{"compound": "monoclinic SnPtSe4", "space_group": "P2/m", "system": "isolated sheet, 2 ML", "method": "rev-vdW-DF2", "electron affinity χ [eV]": 4.82}